Crystal, Case, Theory, Remark, Result
bare bixbyite In2O3(111), "surface In atom (bonded to 5 O, and to O of the adsorbate; 1.3 Å below the adsorbate-free surface's top heavy atom; one of 2 alike) beside the adsorbed product of the step MoO2Cl2 → MoO2Cl* + Cl*, coverage 0.56 per nm²", PBEsol ΔSCF on r2SCAN+rVV10 geometries, "its lab check passed, but had no case like this; the product may have lower forms", In 3d5/2 relative binding energy (substrate line set to zero) 0.08 eV
a-InGaZnO4 with OH coverage of 6.9 nm⁻², "surface In atom (bonded to 4 O, and to 2 F of the adsorbate; 1.2 Å below the adsorbate-free surface's top heavy atom) beside reacted ClF3 (split into ClF2O (with O from the slab, on In) and F (on In)), surface concentration Γ = 0.86 nm⁻²", r2SCAN ΔSCF on r2SCAN+rVV10 geometries, "its lab check passed, but had no case like this; one small patch, and a learned potential made the glass; the surface is metastable, as it has a lower form; other products may be lower", In 3d5/2 relative binding energy (substrate line set to zero) 0.33 eV; initial-state contribution to the substrate-referenced indium 3d5/2 binding-energy shift -0.10 eV; final-state (screening) contribution to the In 3d5/2 binding energy shift from the substrate line 0.43 eV